| Crystal | System | Theory | Remark | Thermochemical threshold energy at 0 K [eV] |
|---|---|---|---|---|
| GaH$_{2}$⁻ formation from gaseous GaH$_{2}$(OH$_{2}$) by electron-induced dipolar dissociation with loss of H$_{2}$O⁺ | - | ωB97M-V//ωB97X-D3(BJ) | not checked against measurements | 11.67 |
| gas-phase dissociative electron attachment e⁻ + SiH3(NEtMe) → SiH3⁻ + NEtMe | - | r²SCAN-D4//ωB97X-D3(BJ) | not checked against measurements | 2.14 |
| dissociative attachment process e + RhCl$_{2}$ → Cl⁻ + RhCl in the gas phase | - | B2GP-PLYP-D3(BJ)//ωB97X-D3(BJ) | not checked against measurements | -0.52 |
| the gas-phase dissociative ionization e⁻ + Co(NH2)2 → Co(NH2)⁺ + NH2 + 2 e⁻ | - | CCSD(T)//ωB97X-D3(BJ) | not checked against measurements | 10.96 |
| gas-phase dissociative electron attachment e⁻ + SiMe3(OPh) → SiMe3⁻ + OPh | - | ωB97M-V//ωB97X-D3(BJ) | not checked against measurements | 3.48 |
| gas-phase electron-impact dissociative ionization CH$_{2}$FCF$_{2}$ + e⁻ → H⁺ + C$_{2}$HF$_{3}$ + 2e⁻ | parent molecule: 1,1,2-trifluoroethyl radical | B2GP-PLYP-D3(BJ)//ωB97X-D3(BJ) | not checked against measurements | 15.41 |
| dissociative ionization of gaseous SbS by electron impact to form Sb⁺ + S + 2 e⁻ | - | ωB97M-V//ωB97X-D3(BJ) | not checked against measurements; an atom's spin-orbit lowering may be too small | 12.19 |
| gas-phase ion-pair formation e⁻ + HfCp2Me2 → HfCp2Me⁺ + CH3⁻ + e⁻ | - | B2GP-PLYP-D3(BJ)//ωB97X-D3(BJ) | not checked against measurements | 8.52 |
| the gas-phase dissociative ionization e⁻ + SbClBr → SbCl⁺ + Br + 2 e⁻ | - | PBE0-D3(BJ)//ωB97X-D3(BJ) | not checked against measurements | 11.17 |
| the gas-phase dissociative electron attachment e⁻ + CH3CHF → CH3CF + H⁻ | parent molecule: 1-fluoroethyl radical | r²SCAN-D4//ωB97X-D3(BJ) | not checked against measurements | 3.32 |
| gas-phase dissociative ionization e⁻ + ZnMe(NHMe) → Zn(NHMe)⁺ + CH3 + 2 e⁻ | - | CCSD(T)//ωB97X-D3(BJ) | not checked against measurements; a ground state's spin is unsure; spin-contaminated | 11.07 |
| gas-phase dissociative electron attachment e⁻ + NEtMe2 → (CH3)2NCHCH3 + H⁻ | parent molecule: ethyldimethylamine | B2GP-PLYP-D3(BJ)//ωB97X-D3(BJ) | not checked against measurements | 3.27 |
| gas-phase dissociative electron attachment e⁻ + BH2(OMe) → BH2⁻ + OCH3 | - | ωB97M-V//ωB97X-D3(BJ) | not checked against measurements; a ground state's spin is unsure | 5.74 |
| gas-phase dissociative ionization e⁻ + Ni(CO)3(PMe3) → Ni(CO)2(PMe3) + CO⁺ + 2 e⁻ | - | PBE0-D3(BJ)//ωB97X-D3(BJ) | not checked against measurements | 15.29 |
| gas-phase dissociative electron attachment e⁻ + Et2S2 → CH3CH2S⁻ + CH3CH2S | parent molecule: diethyl disulfide | ωB97M-V//ωB97X-D3(BJ) | not checked against measurements | 0.90 |
| gas-phase dissociative electron attachment e⁻ + P(vinyl)2 → P(vinyl)⁻ (rearranged) + C2H3 | - | PBE0-D3(BJ)//ωB97X-D3(BJ) | not checked against measurements | 2.45 |
| the gas-phase dissociative ionization e⁻ + SiF(NH2)3 → Si(NH2)3⁺ + F + 2 e⁻ | - | PBE0-D3(BJ)//ωB97X-D3(BJ) | not checked against measurements | 12.19 |
| the gas-phase dissociative electron attachment e⁻ + OsOF → OsO⁻ + F | - | B2GP-PLYP-D3(BJ)//ωB97X-D3(BJ) | not checked against measurements | 3.41 |
| gas-phase dissociative ionization e⁻ + TaCl4(NMe2) → TaCl4 + NMe2⁺ + 2 e⁻ | - | r²SCAN-D4//ωB97X-D3(BJ) | not checked against measurements; a ground state's spin is unsure; the ion is taken intact, though it has a lower isomer | 11.75 |
| gas-phase ion-pair formation e⁻ + SiH2MeCl → SiH2Cl⁺ + CH3⁻ + e⁻ | - | PBE0-D3(BJ)//ωB97X-D3(BJ) | not checked against measurements | 11.79 |
| gas-phase dissociative electron attachment e⁻ + TaF4(OiPr) → TaF4 + OiPr⁻ | - | PBE0-D3(BJ)//ωB97X-D3(BJ) | not checked against measurements | 2.97 |
| dissociative attachment process e + TeO$_{2}$Cl → Cl⁻ + TeO$_{2}$ in the gas phase | - | r²SCAN-D4//ωB97X-D3(BJ) | not checked against measurements | -2.17 |
| gas-phase dissociative electron attachment e⁻ + TeH(NEtMe) → TeH⁻ + NEtMe | - | PBE0-D3(BJ)//ωB97X-D3(BJ) | not checked against measurements | -0.41 |
| gas-phase electron collision with CHF=CH that yields a singly charged atomic fluorine cation, neutral C$_{2}$H$_{2}$ and 2 free electrons | parent molecule: 2-fluorovinyl radical | r²SCAN-D4//ωB97X-D3(BJ) | not checked against measurements | 19.83 |